Y-Cu-Al compound YCuAl<sub>5</sub> (P4/mmm) by r2SCAN => volume 17.7 Å³ per atom
Hf-Ag-Ga compound Hf<sub>2</sub>AgGa (Fm-3m) by AM05 => DOS within ~0.2 eV of E<sub>F</sub> 0.408 states/eV per atom, Fermi-surface average of v<sub>F</sub> 2.376 10⁵ m/s
Lu<sub>4</sub>S<sub>4</sub>TeSe (C2/m) by HSE06 => E<sub>form</sub> -2.11 eV per atom
FrBe<sub>2</sub>BO<sub>3</sub>F<sub>2</sub> (R32), -2% biaxial strain in the (0001) plane by r2SCAN => strain component in the direction normal to (0001) 2.321 %
Y-Zn-In compound Y<sub>2</sub>ZnIn (Fm-3m) by CHGNet 0.3.0 (machine-learned potential) (remark: without LO-TO splitting) => ω<sub>max</sub>(Γ) 97 cm⁻¹
Ni-Ru-Cu compound NiRu<sub>3</sub>Cu<sub>8</sub> (P-3m1) by HSE06 => min. optical phonon freq. at Γ (imag. as negative) 91.16 cm⁻¹
PbLaLiSeTe<sub>2</sub> (Cmcm) by HSE06 => computed band-gap energy 1.91 eV
zinc platinum oxide (Zn<sub>2</sub>PtO<sub>4</sub>) (Cmmm) by LDA (remark: doubtful) => directional harmonic mean hole mass ⟨1/m<sub>h</sub>*⟩⁻¹ 1.014 m_0